Computed values

## amorphous InGaZnO4, O atom (neighbours Ga at 1.87 Å (which has 4 O), Ga at 1.90 Å (4 O), In at 2.13 Å (5 O); 2.42 Å from the defect) at an O vacancy (charge +2; the missing O was bonded to 3 In and 1 Ga; nearest metals In at 2.2 Å, Ga at 2.4 Å, In at 2.4 Å, In at 2.6 Å and Ga at 3.4 Å)
r2SCAN meta-GGA results
remark: such values missed their lab check; a learned potential made the glass
¹⁷O quadrupolar coupling constant C_Q: 6.93 MHz
asymmetry η$_{Q}$ of the quadrupole coupling tensor: 0.19

## a-Al$_{2}$O$_{3}$ slab with 7.2 surface OH per nm², reaction O-H* + Ru(tmm)(CO)3 → O-Ru(CO)3(tmm·H)* (Ru(tmm)(CO)3 = tricarbonyl(trimethylenemethane)ruthenium) at a full inhibitor layer of acetic acid (bound by AcOH + OH* → C2H3O2* + H2O; 5.4 per nm²), 1.11 nm² cell
HSE06-D3(BJ)//r2SCAN+rVV10 results
remark: not checked against measurements; a surface atom is drawn up, over an unknown barrier; from a constrained structure, not a true saddle; one patch of a glass that a learned potential made; the reference layer relaxed to a lower form; the slab has a lower form
TS energy relative to separated reactants: 3.76 eV
transition-state energy relative to the adsorbed state: 4.27 eV
shift of the transition-state energy by the inhibitor, inhibited less uninhibited surface, each at its best site: 3.10 eV

## fluorine-terminated m-HfO$_{2}$(-111) with a F surface density of 18.3 nm⁻², top Hf atom (originally bonded to already come out onto the surface, 6.3 Å from its site, and has 6 F) carrying 1 TMEDA (TMEDA = tetramethylethylenediamine), in a rebuilt form of the surface, 1.31 nm² cell
r2SCAN+rVV10 results
remark: the surface has many rebuilt forms, and lower ones may exist; the surface is metastable, as it has a lower form
Bader partial charge on the hafnium atom: 2.79 e
total Bader charge of the ligands: 0.29 e
Δz(Hf), outward positive: -0.27 Å
shortest bond length between the Hf atom and the surface: 2.13 Å
residual coordination number of the Hf atom to the surface: 3

## otherwise H-passivated (110) surface of Si, band of the antisymmetric Ge-H stretch of GeH3 bonded to Si (one mode per cell) at the reacting site before the step GeH3* → GeH* + H2(g) (at two bonded surface atoms (Si-GeH3 and Si-H)), 1.3 nm² cell
rev-vdW-DF2 results
harmonic frequency: 2050 1/cm